DFT results

r²SCAN+rVV10 run on bare β-Mo2N(001), MoCl5 adsorbed, 1.44 nm² cell (remark: r2SCAN+rVV10's magnetism here may be an artefact; the slab has a lower form) finished: minimum interatomic distance between Cl of the adsorbed molecule and Mo of the substrate surface = 2.42 angstrom, maximum adsorption-induced Mo–Cl bond stretching in the molecule = 9 %, Bader charge of the adsorbate = -1.52 e